Computed values

crystal  space group  method  remark  result
Ba2YInTe5 (061)  Cmc2_1  r2SCAN  may be polar  γ_surf 0.42 J m⁻²
SrWN3  C2/m  r2SCAN  -  density 6.86 g/cc; energy above the lowest-energy combination of other phases 71 meV per atom; cohesion energy 5.63 eV per atom
LiBa2RuO6  Fm-3m  r2SCAN  -  elastic shear modulus 47 GPa; elastic modulus (E) 122 GPa
SrYCuS3  Pnma  r2SCAN+rVV10  -  bulk modulus 62 GPa